Calculated properties

Crystal  Space group  System  Method  Remark  Result  experiment
Pb₃HgSe₂Te₂  R3̄m  -  PET-OMAD-S (machine-learned potential)  -  elastic constant C11 47.41 GPa; elastic constant C12 61.08 GPa; elastic constant C13 37.73 GPa; elastic constant C33 72.70 GPa; elastic constant C44 -7.06 GPa  -
Be3ZnTe4  P-43m  -  OFR2  -  formation energy -0.44 eV per atom  -
K₂Mg₂Si₂O₇  P3̄1m  -  MACE-MPA-0 (machine-learned potential)  -  formation energy -2.71 eV per atom  -
Sc₂MnRu₂Sn intermetallic  C2/m  -  r2SCAN meta-GGA  -  lattice constant a 7.927 Å; lattice constant b 4.575 Å; lattice constant c 5.534 Å; density 7.707 g/cm³; mean distance to the nearest neighbour 2.746 Å; mean distance from Ru to its 8 nearest neighbours 2.780 Å  -
Ca₅MgGe₂O₂  Imm2  -  SG4  doubtful: the cell and its end members may not have kept one structure  energy of mixing from Ca3GeO and Mg3GeO in the Imma structure 11.90 meV/atom  -
ordered Ga₀.₇₅Al₀.₂₅N  P3m1  biaxially strained by +1.2% in the (0001) plane  HSE06 hybrid DFT  -  theoretical band gap 3.56 eV  Ga0.75Al0.25N (alloy): optical gap 4.2 eV (film, nanostructure, 10 K, approximate absorption edge, waveguide layer in GaN quantum dot heterostructure, photoluminescence excitation)
MgInZr8Ag2  I4/mmm  -  r2SCAN meta-GGA  without LO-TO splitting  highest zone-center phonon frequency 258 cm⁻¹  -
zinc yttrium oxide (ZnY₂O₄)  Cmcm  -  r2SCAN meta-GGA  -  mean electron effective mass 0.41 electron masses  -
lanthanum rhodium phosphide (LaRhP)  P6₃/mmc  -  GGA-PBEsol  doubtful: the average over energy may be far from the value at the Fermi level itself, and can even change the other way  density of states within about 0.2 eV of the Fermi level 0.871 states/eV per atom  -
Na₂ZnSiS₄  I4̄  -  PET-OMAD-S (machine-learned potential)  without LO-TO splitting  highest zone-center phonon frequency 510 cm⁻¹  -
ordered YTe₀.₅S₀.₅  R3̄m  -  r2SCAN+rVV10+SOC  -  formation energy -1.99 eV per atom  -
Zn₃PI₃  Pm  -  r2SCAN+D4  without LO-TO splitting  highest zone-center phonon frequency 385 cm⁻¹  -
Cd₂Pb₂SeTe₃  P3m1  -  r2SCAN meta-GGA  doubtful  hole mass (harmonic mean over directions) 0.958 m_e  -
tungsten zinc silicide (W₂ZnSi₃)  P4mm  -  GGA-PBEsol  -  formation energy -0.15 eV per atom  -
CdPb₄S₂Se₃  Imm2  -  r2SCAN meta-GGA  -  density 5.746 g/cm³; mean distance to the nearest neighbour 2.825 Å; lattice constant a 4.583 Å; lattice constant b 4.597 Å; lattice constant c 34.07 Å; mean distance from the Pb site to its 4 nearest neighbours 2.904 Å  -
cesium zinc tin telluride (Cs₂Zn₂SnTe₄)  C2/m  -  r2SCAN meta-GGA  -  hole mass (harmonic mean over directions) 0.778 m_e  -